DFT results

crystal; symmetry; method; remark; lowest optical phonon at the zone centre (negative if imaginary) [cm⁻¹]
CrZr₅; Cmmm; DFT (PBEsol); doubtful: it relaxed to a cell whose proportions differ from the given one's by over 8%; -127.9
Ag₂HgS₄Sn; I4̄2m; MACE-MPA-0 (machine-learned potential); -; 31.37